DFT results

crystal & space group & case & theory & remark & result \\
\hline
interstitial B atom in the vicinity of the SiO₂/Si₃N₄ interface & - & 1.1 Å into the amorphous Si3N4 from interface 2, bonded to 1 N + 2 O at charge +3, bonded to 1 N + 1 O + 1 Si at charge -1 & HSE06 & one site in one model; includes a wider rearrangement of the stack; not converged with the cell's size; this method missed its lab check; includes rebonding & total mass-weighted displacement, +1/-1 10.2 amu^½ Å \\
In interstitial near the amorphous Al₂O₃/amorphous InGa₃Zn₂O₈ interface & - & 5.7 Å into the amorphous InGa3Zn2O8 from interface 2, bonded to 6 O at charge +3, bonded to 1 In + 3 O at charge +1 & HSE06 & one site in one model; one charge is only metastable; the glass itself may hold the carrier; not converged with the cell's size; this method missed its lab check; includes rebonding & total mass-weighted displacement, +3/+1 22.4 amu^½ Å \\
hexagonal La₂O₃ & P3̄m1, no. 164 & Ni dopant on a La site, net spin 6 μB at charge +3 and 5 μB at charge +2 & r2SCAN & the same atoms are lower as another defect; the spin is unsure; one charge would lose its carrier to a band & offset ΔQ of the potential energy curve minima for charge states +3 and +2 5.15 amu^½ Å; max. atomic displacement, +3/+2 0.54 Å \\
monoclinic HfO₂ & P2₁/c, no. 14 & Lu dopant on a Hf site adjacent to an In dopant on a Hf site, net spin 1 μB at charge -1 and 0 μB at charge -2, in a metastable form at charge -2 & DD-r²SCAN & one charge is never the lowest (negative U); the pair isn't bound at some charges & offset ΔQ of the potential energy curve minima for charge states -1 and -2 3.41 amu^½ Å; max. atomic displacement, -1/-2 0.18 Å \\
H interstitial near the amorphous Al₂O₃/amorphous Si₃N₄ interface & - & 0.5 Å into the amorphous Al2O3 from interface 2, bonded to 1 O at charge +1, bonded to 2 Al at charge -1 & HSE06 & one site in one model; a metastable level; the H stays a proton, with its electrons on the stack's own atoms; its depth differs with its charge; this method missed its lab check; includes rebonding & total mass-weighted displacement, 0/-1 3.2 amu^½ Å \\
sapphire (Al₂O₃) & - & O-site vacancy adjacent to a C dopant on an O site, net spin 1 μB at charge -1 and 0 μB at charge -2, in a metastable form at charge -2 & r2SCAN & - & offset ΔQ of the potential energy curve minima for charge states -1 and -2 2.05 amu^½ Å; max. atomic displacement, -1/-2 0.27 Å \\
O vacancy in the interfacial region between an amorphous Al₂O₃ film and the ZnO(112̄0) substrate & - & 2.4 Å into the ZnO from interface 2, at a site bonded to 4 Zn & HSE06 & one site in one model; not converged with the cell's size; this method missed its lab check; includes rebonding & total mass-weighted displacement, +2/0 11.1 amu^½ Å \\
rutile SnO₂ & - & Sc dopant on a Sn site, net spin 2 μB at charge +1 and 1 μB at charge 0 & HSE06 & - & offset ΔQ of the potential energy curve minima for charge states +1 and 0 3.12 amu^½ Å; max. atomic displacement, +1/0 0.17 Å \\